First-principles data

Formula, Symmetry, System, Method, Conduction-electron plasma energy [eV]
Sr2Pt, Fm-3m, "wavelength: 633, thickness: 10", "PBEsol, from the optical spectrum", 1.58